r²SCAN+rVV10 run on GaN(10-10), with one NH2 on each top Ga and one H on each top N, reaction N-H* + InMe3 → N-InMe2* + CH4 (first ligand exchange), 0.99 nm² cell finished: highest occupied level of the slab (after the step, with any gaseous product gone, relative to vacuum) = -5.13 eV, lowest unoccupied level of the slab (after the step, with any gaseous product gone, relative to vacuum) = -3.10 eV, change in the cell's outward dipole (after the step, with any gaseous product gone, from the surface before the step) = -0.31 e Å
PBE0-D3(BJ)/SMD//B3LYP-D4 run on [SiF3(SiH2BH3)]⁻ + H2O → [SiH3(BH3)]⁻ + SiF3(OH) (in water), 1 molar in pure water, molecules treated as undissociated, explicit solvent omitted (remark: checked against only a few measurements) finished: Gibbs energy of reaction at 25 °C = -78.7 kJ/mol
TASK run on N on Si's site near the interface of Si4O5N2 on Si(001), 2.1 Å into the Si from interface 1 (remark: one site in one model; includes a wider rearrangement of the stack; the same calculation in HSE06 missed its lab check) finished: transition level above valence band of Si (+1/0) = 0.75 eV, transition level above valence band of Si (0/-1) = 0.98 eV
r²SCAN on r²SCAN+rVV10 geometries run on bare Al(111) slab, surface Al atom (bonded to 9 Al, and to Al of the adsorbate; 0.1 Å below the adsorbate-free surface's top heavy atom; one of 2 alike) beside the adsorbed product of the step AlCl3 → AlCl2* + Cl*, θ = 0.91 nm⁻² (remark: the product may have lower forms) finished: Bader charge of Al (ground state) = 0.00 e, Bader charge of Al (with the core hole, counting its charge) = -1.71 e, range of the initial-state Al 2p3/2 shifts over the like atoms (highest less lowest) = 0.07 eV